Calculated properties

* HgPo in P3121, Cu substituting for Hg, 1 in 12: DFT-r2SCAN computed gap between filled and empty levels 0.000 eV
* InGaAl₄Sb₆ in P1, neutral Sb vacancy defect (VSb) (site 5 of 6), simulation box of 24 atoms: DFT-HSE06 computed gap between filled and empty levels 0.000 eV
* strontium orthostannate in P4₂/ncm, Ir replacing Sr (IrSr), substituted fraction x = 1/8: DFT-HSE06 computed gap between filled and empty levels 1.855 eV, net spin moment of the cell 1 μB, largest spin moment on one atom 0.485 μB
* gold(III) phosphate in C2/c, Ge replacing Au (GeAu), substituted fraction x = 1/6: DFT-r2SCAN computed gap between filled and empty levels 0.667 eV